TiTaSb (#139), under +3.6% shear between [001] and [110]
functional: HSE03
theoretical band gap E_g: 0.00 eV

ordered InSbS1.5Se1.5 (#160), biaxial ε_∥ = -1%, (0001) plane
functional: optB88-vdW
theoretical band gap E_g: 0.87 eV

Rh2Ni3 (#71), biaxial ε_∥ = -1.5%, (100) plane
functional: HSE03
theoretical band gap E_g: 0.00 eV

scheelite-type CaSeO4
functional: r²SCAN
theoretical band gap E_g: 4.31 eV